Computed values

According to HSE06 hybrid DFT, interstitial C near the interfaces of SiO2 on 4H-SiC(0001) and (000-1) (0.6 Å into the amorphous SiO2 from interface 2, the C face, (000-1), of 4H-SiC against SiO2, bonded to 1 C + 2 O at charge +2, bonded to 1 C + 1 H + 1 O + 1 Si at charge -2) (remark: one site in one model; shallow levels aren't counted; includes a wider rearrangement of the stack) has a stable charge with the Fermi level at the VBM of 4H-SiC of 2 e and a stable charge with the Fermi level at the CBM of 4H-SiC of 0.00 e.